First-principles data

| crystal | theory | work of separation per unit area [J/m^2] | shortest interatomic distance across the interface [Å] | interface dipole (ID) [eV] |
|---|---|---|---|---|
| BaMgF4(010)/Cu2O(110) stack, coincidence cell 2 | r2SCAN+rVV10 | 0.690 | 1.94 | -0.454 |